HfO6PtSr2 [C2/m] by hybrid DFT (HSE06) → computed widest gap in the density of states around EF 3.444 eV, computed energy gap between occupied and unoccupied states 3.444 eV
N6YZr5 [C2/m], neutral zirconium vacancy (site 3 of 3), 36-site supercell, all Δμ = 0 relative to the elemental phases by SG4 (remark: doubtful: it includes the strain energy of another functional's geometry) → ΔEf 3.92 eV
(001) MoN3Y surface [C2/c], film 8.6 angstroms in thickness by HISS+SOC → computed band gap Eg 2.72 eV
Fe2Si [P-3m1], tin substituting for silicon, substitution level 1/12 by BEEF-vdW (remark: doubtful: it includes the strain energy of another functional's geometry) → energy of substitution 2.52 eV
F6Na2U [P321] by DFT-PBEsol → computed widest gap in the density of states around EF 3.871 eV, computed energy gap between occupied and unoccupied states 0.079 eV
Mn2AlZn [P4/mmm] by DFT-PBEsol → D(E) averaged from about 0.4 eV below to about 0.4 eV above EF 0.689 states/eV per atom, spin polarization ratio near the Fermi energy -52.64 %, maximum site-projected spin moment 2.299 μ_B, MCA energy (positive for easy-axis anisotropy) -0.030 meV per atom, MCA energy density (+ easy axis, − easy plane) -0.386 MJ/m³, mL (most magnetic element) 0.025 μ_B
In3Al2P3Sb2 [Cm], Si substituting for P (site 3 of 3), 1 in 9 by hybrid DFT (HSE06) (remark: doubtful: it includes the strain energy of another functional's geometry) → energy of substitution 1.94 eV
(10-10) CuMgP surface [P-62m], film 10.9 angstroms in thickness by hybrid DFT (HSE06) (remark: doubtful) → computed band gap Eg 0.33 eV
Ba2LaO6Sb [C2/m] by AM05 → computed widest gap in the density of states around EF 3.912 eV, computed energy gap between occupied and unoccupied states 3.912 eV
GaNi4SbZr2 [P-3m1], neutral gallium vacancy, 32 atoms per supercell by DFT (r2SCAN) → mean radial displacement of the defect's first coordination shell (positive outward) 0.000 Å, maximum host-atom displacement 0.040 Å
CaZn3Al [I4mm], (100) surface, 8.3 Å film by DFT (LDA) → D(E) averaged from about 0.2 eV below to about 0.2 eV above EF 0.502 states/eV per atom
Cd2Zn3S2Se3 [R3m], (11-20) surface, 6.0 Å film by DFT-PBEsol → electron affinity χ 3.93 eV